Computed values

Ag6InGa [P4/mmm] by r²SCAN → bulk modulus 94 GPa
Al1 Bi1 Cd1 Te1 [R3m, no. 160] by r2SCAN+rVV10 → bulk modulus 44 GPa